First-principles data

the gas-phase ion-pair formation e⁻ + SiH2Me → SiHMe⁺ + H⁻ + e⁻ by CCSD(T)//ωB97X-D3(BJ) (remark: not checked against measurements) -> thermodynamic threshold (T = 0 K) 10.53 eV
otherwise clean Si(001)-2×1 in which one P atom sits in the nearest like top site that has no bond to the site, reaction BH2* → BH* + H* (decomposition of an adsorbed fragment; the group's H moves to a surface Si atom that is three or more bonds from its site, and its B atom bonds to a surface Si atom that is two bonds from its site) at the two atoms of one dimer (Si-BH2 and Si-H), 2.36 nm² supercell by transition-state theory on rev-vdW-DF2//r2SCAN+rVV10 (remark: r2SCAN+rVV10 missed its lab check on barriers; a bare dimer is flat rather than buckled in some state; its electronic state is in doubt; the surface rearranged as it relaxed) -> log k (base 10, s⁻¹), 400 °C 0.6, log k (base 10, s⁻¹), 600 °C 3.5, log k (base 10, s⁻¹), 800 °C 5.4, log k (base 10, s⁻¹), 1000 °C 6.7
Cl occupying Si sites at the coincidence-lattice interface of tetragonal WSi2(110) against N-terminated TiN(111), Si replaced by a solute atom 1.1 Å from the interface, coverage one solute per 0.71 nm², 4 and 9 surface cells matched, relative rotation 0.2°, TiN strained 1.2% and 0.4% by r²SCAN (remark: not checked against measurements; an idealized interface, with no sites tried inside the TiN; the solute relaxes over 1 Å off that site) -> ΔE_seg from a substitutional site in bulk WSi2 (negative = attractive) -2.86 eV
IGZO (#10), zinc divacancy (VZn–VZn), Ga and Zn ordered in rows, charge -1, spin 1/2, about C1 symmetry, nucleus: In with 6 O at 2.07 to 2.30 Å, 3.9 Å from the atom with the most spin by r2SCAN on HSE06 geometries (remark: the isotropic part lacks core polarization) -> A_iso(¹¹⁵In) -6.76 MHz, axial hyperfine parameter b for indium-115 (with A∥ = a + 2b) 0.23 MHz
monoclinic ZrO2 (P21/c), Ti on Zr's site, charge -2, spin 1, about C1 symmetry, nucleus: Zr with 7 O at 1.98 to 2.32 Å, 3.93 Å from the atom with the most spin by r2SCAN on HSE06 geometries -> Voronoi spin population of the atom 0.025 electrons
O vacancy with 2 added F atoms near the amorphous SiO2/amorphous InGaZnO4 interface, a-InGaZnO4 side of interface 1, d = 0.8 Å by r²SCAN (remark: one site in one model; a lower structure may be missing; not checked against measurements) -> binding energy of 2 F atoms relative to separate interstitials 3.8 Å into amorphous SiO2 (positive if bound), Fermi level in the middle of the amorphous InGaZnO4 band gap 3.67 eV, binding energy relative to 2 separated F interstitials 3.8 Å deep in amorphous SiO2 (positive for binding), with the Fermi level at the a-InGaZnO4 CBM 3.67 eV
wurtzite-structure Al0.67Sc0.33N with 16.7% of its cation sites occupied by La, (0001) layer, 0% biaxial strain, one quasi-random Al24Sc16La8N48 structure, lowest polarization-inversion path found with no constraint on the path, 48 formula units by r2SCAN+rVV10 (remark: not checked against measurements) -> polarization switching barrier 35.7 meV per formula unit
(Zn, Ti)-codoped w-AlN with Zn on 16.7% and Ti on 16.7% of cation sites, (0001) growth plane, +2% biaxial strain, one quasi-random Al32Zn8Ti8N48 simulation cell, free of domain walls by GGA-PBEsol (remark: not checked against measurements) -> elastic modulus C11 297 GPa, elastic modulus C12 121 GPa, elastic modulus C13 116 GPa, elastic modulus C33 216 GPa, elastic modulus C44 96 GPa
Hf0.5Zr0.5O2:Cd (9.38 cat%) in the monoclinic P21/c phase with compensating V_O on 4.69% of sites, fully relaxed Zr15Hf14Cd3O61 supercell, one special quasi-random structure by DFT-LDA (remark: not checked against measurements) -> one third of the trace of the optical dielectric tensor 5.05
gas-phase dissociative electron attachment e⁻ + PdCp(allyl) → PdCp + allyl⁻ by ωB97M-V//ωB97X-D3(BJ) (remark: not checked against measurements; a structure keeps a stray imaginary mode) -> thermodynamic threshold (T = 0 K) 2.30 eV
RP-phase Sr4Ti3O10 co-doped with 1 La at the Sr site and 1 Al at the Ti site per 2 f.u., lowest arrangement found, stress-free, space group C2, the ideal Ruddlesden-Popper cell's axes a ≤ b, single domain at 0 K and fixed strain by r2SCAN+rVV10 with PBEsol's Born charges and ε∞ (remark: this method missed its lab check; functionals disagree over twofold along one direction; the soft mode is very sensitive to the pseudopotentials) -> directionally averaged static relative permittivity εr 92.8, static εr (E ∥ a) 159, static relative permittivity along the b axis 92.1, static dielectric tensor component εcc 27.8
tin niobium sulfide (SnNb3S6) (#193), structure optimized with r2SCAN by HSE06 + Boltzmann transport with a constant mean free path (remark: the same calculation in r2SCAN missed its lab check; so anisotropic that a polycrystal's value can lie far from the mean; numerically unsure, as it hardly conducts in one direction) -> 1/(e·abs(mean RH)) at 295 K 0.508 ×10²² cm⁻³
reaction Mo((CH3)3CN)2(N(CH3)2)2* → Mo((CH3)3CN)(N(CH3)2)2* + (CH3)3CN* on Mo(110) precovered with 9.1 O per nm², supercell area of 1.75 nm² by harmonic transition-state theory on RPBE//rev-vdW-DF2 -> log10(k_rev/s⁻¹) at 300 °C, per site at unit coverages -17.4, log10 of the probability of reaction per impinging gas molecule at 300 °C, provided the layer does not block it -32.5
reaction HF + Si(OH)(AsH2)(SiH3)2 → SiF(OH)(AsH2)(SiH3) + SiH4 in aqueous solution, in pure water, 1 M undissociated molecules, continuum solvation only by ωB97M-V/SMD//B3LYP-D4 (remark: checked against only a few measurements; the continuum hydrates HF too weakly) -> Gibbs free energy of reaction at 25 °C -140.8 kJ/mol, electronic reaction energy -134.0 kJ/mol
Cu_W substitutional defect in amorphous W64B20N16, arithmetic mean over sites by r²SCAN (remark: not checked against measurements; a learned potential made the glass) -> substitutional formation energy referenced to bulk Cu and bulk W 0.80 eV
thermal ALD of Rh on Rh(111) from Rh(hfac)(CO)2, then N2O, doses: 10 Pa for 2 s then 100 Pa for 10 s, with 5 s purges, hfac: hexafluoroacetylacetonate by a mean-field microkinetic model on rev-vdW-DF2 (worse than guessing on published processes) (remark: this model missed its lab check; the model has no sink for the precursor's carbon, so any that stays limits growth; rests on which adsorbates are assumed to crowd each other; the precursor may go on decomposing, so the real window may end far lower; the film may be impure) -> lower limit of the ALD temperature window (scanned from 50 to 400 °C) 200 °C
dissociative ionization of gas-phase CHFBr2 by electron impact to give CHBr2⁺ + F + 2e⁻ by PBE0-D3(BJ)//ωB97X-D3(BJ) -> thermodynamic threshold (T = 0 K) 12.59 eV
Si(001)-(2×1) with all other surface sites capped by H, reaction BCl3(g) → BCl2* + Cl* (dissociative adsorption) at the two atoms of one dimer (bare Ge and bare Ge), 2.36 nm² supercell by ωB97M-V//r2SCAN+rVV10 (remark: not checked against measurements) -> energy of the product relative to the separated reactants -1.76 eV
CH2C(C)C(C)CHCHCC adsorbed on Ru(0001) by rev-vdW-DF2 -> nearest surface Ru distance from adsorbate C 1.93 angstrom, longest C-C bond length in the adsorbate 1.50 angstrom
In4AsP3 (#215), C incorporated on the P sublattice (CP), ordered alloy, under the most favorable growth conditions for the defect, Δμ_C = 0 eV and Δμ_P = -0.7 eV relative to the elemental phases by r2SCAN+rVV10 with HSE06 band edges (remark: not checked against measurements) -> formation energy at the VBM for charge state -1 3.05 eV, energy of defect formation with the Fermi level at the gap centre 2.48 eV
cyclo[CH(Si)CHCHCHCH]* on Ni/Si-terminated NiSi(111) by r2SCAN+rVV10//rev-vdW-DF2 (remark: the same calculation in rev-vdW-DF2 missed its lab check) -> formation energy relative to SiH4(g), CH4(g) and H2(g) 4.66 eV
4H-SiC(0001), with one H on each top Si atom, after replacing 3.1 H per nm² by F, reaction H(surface) + HF(g) → F(surface) + H2(g), 0.98 nm² supercell by r2SCAN+rVV10 (remark: this method missed its lab check on metals; on the hexagonally stacked one of this polytype's two terraces) -> mean energy change of the reaction on going from zero to this coverage -1.40 eV, mean reaction energy between 1.0 nm⁻² and this coverage -1.39 eV
(Mg, Si)-codoped w-AlN with Mg on 8.33% and Si on 8.33% of cation sites, (0001) film, biaxial strain ε = -3%, one quasi-random cation arrangement in an Al40Mg4Si4N48 cell by r²SCAN (remark: not checked against measurements) -> unit-cell dimension a 3.019 angstrom, c-axis length 5.070 angstrom
gaseous bis(1-dimethylamino-2-methyl-2-propoxo)germanium (Ge(dmamp)2), O atom (bonded to C and Ge; O-C 1.41 Å, O-Ge 1.85 Å), single molecule in vacuum by r2SCAN on r2SCAN+rVV10 geometries -> ground-state partial charge on O from Bader analysis -1.22 e, O Bader charge (core-hole state, incl. hole charge) -0.72 e
baddeleyite-type hafnia, H incorporated on the O sublattice (HO), threefold-coordinated O site, +1 charge state, free-carrier scattering neglected, defect concentration 1×10²⁰ cm⁻³ by HSE06 (partly with r2SCAN force constants) + T-matrix and Boltzmann transport (remark: the same calculation in r2SCAN missed its lab check on dopants that give free carriers; the defect's scattering is probably a little low; the host's anharmonic force constants fit less well than usual) -> average phonon-defect scattering rate at 1.5 THz 1.2 ns⁻¹, average phonon-defect scattering rate at 2 THz 4.5 ns⁻¹, average phonon-defect scattering rate at 3 THz 18 ns⁻¹, average phonon-defect scattering rate at 4 THz 26 ns⁻¹, average phonon-defect scattering rate at 6 THz 46 ns⁻¹, average phonon-defect scattering rate at 8 THz 56 ns⁻¹
clean W(110) surface versus an a-SiO2 surface with 4.1 OH groups per nm², initial uptake of (1,3-cyclohexadiene)(p-cymene)ruthenium with no inhibitor, partial pressure of the precursor: 10 Pa by transition-state theory on r2SCAN+rVV10 (no better than guessing on published processes) (remark: this method missed its lab check on sticking probabilities; first steps on ideal surfaces, not a film's selectivity; one patch of a glass that a learned potential made; the limits are for a further step that takes 1 s or no time; the slab has a lower form; this approach missed its lab check on selectivity; uptake on SiO2 may be too low; uptake on W(110) may be too high) -> lower bound on the base-10 logarithm of the uptake rate on W(110) relative to SiO2 at 150 °C 1.3, lower bound on the base-10 logarithm of the uptake rate on W(110) relative to SiO2 at 250 °C 2.3, lower bound on the base-10 logarithm of the uptake rate on W(110) relative to SiO2 at 350 °C 3.1, upper limit of log10(R_W(110)/R_SiO2) for uptake at 150 °C 7.1, upper limit of log10(R_W(110)/R_SiO2) for uptake at 250 °C 9.6, upper limit of log10(R_W(110)/R_SiO2) for uptake at 350 °C 11.3
gaseous SnCl3(OEt), name: trichloro(ethoxo)tin by ωB97M-V//ωB97X-D3(BJ) -> O 2p character of the vertically ionized orbital 70 %, C 2p character of the vertically ionized orbital 13 %, H 1s character of the vertically ionized orbital 9 %, Cl 3p character of the vertically ionized orbital 4 %, root-mean-square radius of the orbital emptied on vertical ionisation 1.5 angstrom
OH-terminated α-quartz SiO2(0001) (geminal silanols, 9.7 OH/nm²), etch step (*O)2SiF2 + HCl(g) + H2O(g) → (*O)SiClF2 + *OH + H2O(g) (HCl breaking the Si-O back bond, with H2O as the proton's relay), cell area 1.44 nm² by HSE06-D3(BJ)//r2SCAN+rVV10 with a ωB97M-V cluster correction (remark: r2SCAN+rVV10 missed its lab check on barriers; a higher saddle may lie on the way; a lower adsorbed state, with the proton already passed, may exist; the saddle covers only a later part of the step) -> E(TS) − E(adsorbed reactants) 1.58 eV
a regular O atom near the interface of amorphous Al2O3 on bixbyite In2O3(001), 1.2 Å into the amorphous Al2O3 from interface 1, total charge +1, reaction: O-H → H on another O, sought towards the channel's middle by r²SCAN (remark: one path at one site in one model; the products have a lower arrangement; not checked against measurements) -> reverse energy barrier 0.11 eV, ΔE_rxn 1.06 eV
gas-phase reaction Al(CH3CH(CH2)CH3)2I → AlH(CH3CH(CH2)CH3)I + CH3C(CH2)CH3 by ωB97M(2)//PBE0-D3(BJ) (remark: the same calculation in ωB97M-V missed its lab check on main-group barriers; the saddle lies below the separated products) -> ΔH‡(298 K), single step 111.7 kJ/mol
gaseous SiCl3I, name: trichloroiodosilane by B2GP-PLYP-D3(BJ)//ωB97X-D3(BJ) (remark: not checked against measurements) -> adiabatic electron affinity (AEA) 1.14 eV, anion VDE 2.71 eV
gallium phosphide (#216), under [110] uniaxial tensile stress by RPBE -> tensile Cauchy stress σ at a strain of 30% 14.2 GPa, tensile Cauchy stress σ at a strain of 32.5% 14.0 GPa